Calculated properties

The (110) surface of Hf3Zr2C5 (I4/mmm) (6.9 Å film) was studied in DFT-PBEsol, where its surface formation energy equals 1.9 J m-2.